1. low-cristobalite SiO$_{2}$(101) with 4.9 single silanol groups per square nanometre, reaction O-H* + O-SiCl3* → (O)2SiCl2* + HCl (later ligand exchange; following O-H* + SiCl4 → O-SiCl3* + HCl; the grafted Si is bonded to one O of the surface), periodic surface cell, 1.63 nm²: transition-state theory on RPBE//r2SCAN+rVV10 (remark: r2SCAN+rVV10 missed its lab check on barriers) log10 k (k in s⁻¹) at 100 °C -9.5, log10 k (k in s⁻¹) at 200 °C -5.1, log10 k (k in s⁻¹) at 300 °C -2.2, log10 k (k in s⁻¹) at 400 °C -0.2